First-principles data

WC predicts that a neutral nickel vacancy in B20 nickel monosilicide in P2_13 (32-atom cell) has a density of states within about 0.4 eV of the Fermi level of 0.374 states/eV per atom.

PBE predicts that HfSe2Te2Ti in P3m1 (remark: doubtful) has a density of states within about 0.4 eV of the Fermi level of 0.301 states/eV per atom.

LDA predicts that CdCu4MnS8Sn2 in Amm2 has a density of states within about 0.4 eV of the Fermi level of 0.161 states/eV per atom, a spin polarisation near the Fermi level of 8.41 %, a largest spin moment on one atom of 3.896 μB and an energy of mixing from Cu2MnSnS4 and Cu2CdSnS4 in the I-42m structure of 4.862 meV/atom.

LAK predicts that Nb5S2Te2 in C2/m has a density of states within about 0.4 eV of the Fermi level of 0.501 states/eV per atom.

PBEsol gives cobalt-site zinc in CaF2-type cobalt disilicide (1 in 8) a density of states within about 0.4 eV of the Fermi level of 0.252 states/eV per atom.

PBE predicts that neutral antisite titanium on the hafnium sublattice in ordered Hf0.5Ti0.5N in P4/mmm (32-atom cell) has a density of states within about 0.4 eV of the Fermi level of 0.415 states/eV per atom.

PBE predicts that cobalt-site iron (site 3 of 3) in intermetallic PdCo5 in P-6m2 (20% Fe) has a density of states within about 0.4 eV of the Fermi level of 1.008 states/eV per atom, a spin polarisation near the Fermi level of -62.10 %, a net spin moment of the cell of 9.637 μB and a largest spin moment on one atom of 2.688 μB.

rev-vdW-DF2 predicts that selenium-site antimony in MoNbS2Se2 in P-6m2 (1 in 8) has a density of states within about 0.4 eV of the Fermi level of 0.343 states/eV per atom.

r2SCAN+rVV10 gives the neutral carbon self-interstitial in NbMoC2 (niobium molybdenum carbide) in P-3m1 (36-atom cell) a density of states within about 0.4 eV of the Fermi level of 0.495 states/eV per atom.

PBEsol predicts that boron-site carbon in diiron boride (Fe2B) in I4/mcm (6.25% C) has a density of states within about 0.4 eV of the Fermi level of 0.869 states/eV per atom, a spin polarisation near the Fermi level of -7.39 %, a net spin moment of the cell of 52.11 μB and a largest spin moment on one atom of 1.676 μB.

PBE gives hexagonal GePd2 a density of states within about 0.4 eV of the Fermi level of 0.231 states/eV per atom.

MS2 gives Hf3Ge2 (hafnium germanide) in P4/mbm a density of states within about 0.4 eV of the Fermi level of 0.630 states/eV per atom.

PBEsol predicts that BCSc in P6_3/mmc has a density of states within about 0.4 eV of the Fermi level of 0.139 states/eV per atom.

WC gives ordered Sn0.25Ge1.75C in P3m1 (remark: doubtful) a density of states within about 0.4 eV of the Fermi level of 0.163 states/eV per atom.

PBEsol gives a neutral ruthenium vacancy in ScRuP (scandium ruthenium phosphide) in P-62m (27-atom cell) a density of states within about 0.4 eV of the Fermi level of 0.361 states/eV per atom.

r2SCAN gives As substituting for Sn (site 1 of 2) in Ag5HgSn2 in Pm (1 in 8) a density of states within about 0.4 eV of the Fermi level of 0.260 states/eV per atom.

optB88-vdW predicts that MoS3SeTa in P3m1 has a density of states within about 0.4 eV of the Fermi level of 0.340 states/eV per atom.

PBEsol predicts that nitrogen-site phosphorus (site 4 of 4) in CHfN4Zr4 in R3m (8.33% P) has a density of states within about 0.4 eV of the Fermi level of 0.299 states/eV per atom.

PBEsol gives Nb substituting for W in HfWO4 in P-1 (16.7% Nb) a density of states within about 0.4 eV of the Fermi level of 0.465 states/eV per atom.

PBE gives a neutral Co interstitial in WCoSi4 in P4/mmm (24-atom cell) a density of states within about 0.4 eV of the Fermi level of 0.351 states/eV per atom, a spin polarisation near the Fermi level of -3.77 %, a net spin moment of the cell of 0.712 μB and a largest spin moment on one atom of 0.449 μB.

PBE gives aluminum-site germanium (site 2 of 2) in D022 titanium trialuminide in I4/mmm (1 in 27) a density of states within about 0.4 eV of the Fermi level of 0.409 states/eV per atom.

r2SCAN gives CHf2N4Zr3 in R-3m a density of states within about 0.4 eV of the Fermi level of 0.292 states/eV per atom.

PBE predicts that TiWN2 (titanium tungsten nitride) in Cm (remark: doubtful) has a density of states within about 0.4 eV of the Fermi level of 0.247 states/eV per atom.

PBE predicts that As substituting for Ge (next to 4 Ge) in Ge3C in P-3m1 (1 in 24) has a density of states within about 0.4 eV of the Fermi level of 0.184 states/eV per atom.